First-principles data

clean β-Si3N4 (0001) surface after reconstruction, one impact of a neutral 25 eV Br atom, θ = 0°, aim point 0.1 Å from the topmost Si, impact parameter 0.10 Å to an Si 0.6 Å below the top and 1.66 Å to an N at the top, T = 0 K, depth positive below the host's top atom, negative above
functional: r²SCAN molecular dynamics
remark: one trajectory, not a mean
potential energy change ΔV at 1.2 fs along the trajectory: -0.21 eV
potential energy change ΔV at 9.2 fs along the trajectory: -0.39 eV
potential energy change ΔV at 17.2 fs along the trajectory: -0.58 eV
potential energy change ΔV at 25.3 fs along the trajectory: 1.23 eV
potential energy change ΔV at 32.4 fs along the trajectory: 9.63 eV
potential energy change ΔV at 36.4 fs along the trajectory: 9.46 eV

m-HfO2(-111), bare before treatment, with S on O sites at 6.9 nm⁻², recoil ejection of Hf from the surface, 1.31 nm² slab at 0 K, Hf launched at 16.09 eV along the outward normal from 1.21 Å below the top atom, 5 bonds to substrate S, single run
functional: r²SCAN molecular dynamics
potential energy change ΔV at 13.99 fs along the trajectory: 1.40 eV
potential energy change ΔV at 25.63 fs along the trajectory: 2.27 eV
potential energy change ΔV at 40.42 fs along the trajectory: 3.58 eV
potential energy change ΔV at 53.45 fs along the trajectory: 4.84 eV
potential energy change ΔV at 70.38 fs along the trajectory: 5.45 eV
potential energy change ΔV at 88.38 fs along the trajectory: 6.63 eV

Si(111), with one H on each top Si atom, after 5.2 exchanges per nm² of H for Cl, one impact of a neutral 50 eV Ar atom, incident along the normal, on a line that passes 1.16 Å from Cl 2.0 Å above the top and 1.16 Å from Si 0.1 Å below the top, slab at 0 K, depths below the host's highest atom, negative above it
functional: r²SCAN molecular dynamics
remark: one trajectory, not a mean
potential energy change ΔV at 484.4 fs along the trajectory: 26.25 eV
potential energy change ΔV at 525.1 fs along the trajectory: 25.39 eV

non-crystalline SiO2 with free OH, rearranged, then with added HF at an areal density of 5.5 nm⁻², recoil ejection of SiF2(OH) from the surface, SiF2(OH) launched as a whole with 14.24 eV along the outward normal, its Si having 1 bond to surface O and lying 1.40 Å below the outermost atom, 1.45 nm² surface cell, T = 0 K, single trajectory
functional: r²SCAN molecular dynamics
remark: a learned potential made the glass
potential energy change ΔV at 10.3 fs along the trajectory: 1.64 eV
potential energy change ΔV at 19.3 fs along the trajectory: 3.28 eV
potential energy change ΔV at 31.3 fs along the trajectory: 5.58 eV
potential energy change ΔV at 44.8 fs along the trajectory: 7.79 eV
potential energy change ΔV at 62.8 fs along the trajectory: 9.33 eV
potential energy change ΔV at 91.3 fs along the trajectory: 10.55 eV

H-terminated Si0.5Ge0.5(100)-(2×1), one H per dimer atom, with added O at 6.5 nm⁻², recoil ejection of SiH from the surface, single trajectory, recoil energy 19.42 eV, whole SiH group kicked along the outward surface normal, 3 Si–O bonds to the surface, group's Si atom 1.21 Å below the topmost atom, 1.22 nm² cell, 0 K
functional: r²SCAN molecular dynamics
potential energy change ΔV at 4.81 fs along the trajectory: 2.56 eV
potential energy change ΔV at 9.77 fs along the trajectory: 6.69 eV
potential energy change ΔV at 16.8 fs along the trajectory: 10.49 eV
potential energy change ΔV at 25.07 fs along the trajectory: 12.26 eV
potential energy change ΔV at 47.26 fs along the trajectory: 11.62 eV